Simulation summary

ordered K0.25Li1.75O (space group #215) | TPSSh | theoretical bandgap energy 5.03 eV
Gd2OS2 (space group #14), (110) slab, 10.6 Å thin film | HSE06 | theoretical bandgap energy 2.88 eV
Rb2PdPtO4 (space group Amm2), (010) surface, 7.3 Å film | HSE06 | theoretical bandgap energy 0.00 eV
Cd2HgS2Te (space group #44) | HSE06 | theoretical bandgap energy 0.89 eV